DFT results

Ni₂O₈Si₂Ti (No. 4) by r²SCAN+U => bulk modulus B 125 GPa